Simulation summary

Q: What does LDA give for Ni3Sn2Sb2 [C2/m] (uniaxial [001] strain of +3%, laterally clamped)?
A: The density of states within about 0.2 eV of the Fermi energy is 0.422 states/eV per atom, the strain energy per atom is 8.253 meV atom⁻¹ and the uniaxial stress (tension positive) is 4.851 GPa.

Task: estimate the r²SCAN result for HfZrV2Si4 [Pm].
Answer: density of states within about 0.2 eV of the Fermi energy 0.570 states/eV per atom

Q: What does r2SCAN+rVV10 give for La2PtGeO6 [R-3] (cell parameters taken from La2PtSiO6)?
A: The density of states within about 0.2 eV of the Fermi energy is 0.423 states/eV per atom.

Q: What does r²SCAN give for TiNbN2 [P-6m2]?
A: The density of states within about 0.2 eV of the Fermi energy is 0.451 states/eV per atom and the average Fermi velocity is 3.722 10⁵ m/s.

Q: What does PBE give for In5PAs2Sb2 [R3m] (remark: doubtful)?
A: The density of states within about 0.2 eV of the Fermi energy is 0.045 states/eV per atom.

Task: estimate the rev-vdW-DF2 result for BeCu2SiC2 [P-6m2].
Answer: density of states within about 0.2 eV of the Fermi energy 0.229 states/eV per atom

Q: What does PBEsol give for Cd2NbC2 [Imm2] (cell parameters taken from Cd2ReC2) (remark: doubtful: the average over energy may be far from the value at the Fermi level itself, and can even change the other way)?
A: The density of states within about 0.2 eV of the Fermi energy is 0.471 states/eV per atom.

Task: estimate the PBE result for Ti2NbS2Se4 [P3m1].
Answer: density of states within about 0.2 eV of the Fermi energy 0.410 states/eV per atom

Task: estimate the PBEsol result for Pt2Cu3 [I4/mmm].
Answer: density of states within about 0.2 eV of the Fermi energy 0.637 states/eV per atom

Q: What does r2SCAN+rVV10 give for MoReS2Se2 [P3m1]?
A: The density of states within about 0.2 eV of the Fermi energy is 0.505 states/eV per atom.

Task: estimate the PW91 result for SnPb5Si2 [P3m1].
Answer: density of states within about 0.2 eV of the Fermi energy 0.256 states/eV per atom

Q: What does LDA (VWN) give for Hf2SSe2Te [P3m1] ((0001) biaxial strain, ε = +2.4%)?
A: The density of states within about 0.2 eV of the Fermi energy is 0.165 states/eV per atom.